First-principles data

PbAuPdZr (space group F-43m, No. 216); TM; V/N 19.4 A^3/atom